Computed values

Zn-doped rocksalt Al0.67Sc0.33N with 18.8% cation substitution and charge-compensating vacancies on 6.25% of the nitrogen sites, unstressed, disorder represented by a single Al23Sc16Zn9N45 quasirandom cell
functional: r²SCAN+rVV10
effective coordination number of Al: 5.3
mean bond length of Al: 2.041 Å
effective coordination number of Sc: 5.5
mean bond length of Sc: 2.170 Å
effective coordination number of Zn: 4.8
mean bond length of Zn: 2.135 Å

wurtzite AlN with Y on 25% of the cation sites, with the dopants filling whole columns along c, stress-free, Al36Y12N48 cell
functional: r²SCAN+rVV10
effective coordination number of Al: 3.9
mean bond length of Al: 1.910 Å
effective coordination number of Y: 4.1
mean bond length of Y: 2.238 Å
effective coordination number of N: 3.5
mean bond length of N: 1.939 Å

Lu-doped rocksalt Al0.83Sc0.17N with 16.7% of the cation sites substituted, unstressed, disorder represented by a single Al32Sc8Lu8N48 quasirandom cell
functional: r²SCAN+rVV10
effective coordination number of Al: 5.7
mean bond length of Al: 2.071 Å
effective coordination number of Sc: 5.9
mean bond length of Sc: 2.182 Å
effective coordination number of Lu: 5.9
mean bond length of Lu: 2.237 Å

polar orthorhombic (Pca21) ZrO2 with Al on 6.25% of the cation sites and compensating vacancies on 1.56% of the O sites, polar-phase (001) in-plane lattice, ε∥ = 0%, this phase in its lowest-energy epitaxial orientation, single quasirandom Zr30Al2O63 supercell
functional: r²SCAN+rVV10
effective coordination number of Al: 5.0
mean bond length of Al: 1.894 Å
effective coordination number of Zr: 6.5
mean bond length of Zr: 2.137 Å
effective coordination number of O: 3.2
mean bond length of O: 2.118 Å